[PET-OMat-S (machine-learned potential)] ordered BaZr₀.₅Ti₀.₅O₃ in Pmm2, -0.8% uniaxial strain along [100]: elastic strain energy = 0.702 meV atom⁻¹, uniaxial normal stress (compression negative) = -1.914 GPa
[PBE] In7PAs3Sb3 in Imm2, -3% biaxial strain in the (001) plane, other dimensions held: elastic strain energy = 19.06 meV atom⁻¹, mean in-plane normal stress in the tension-positive convention = -3.395 GPa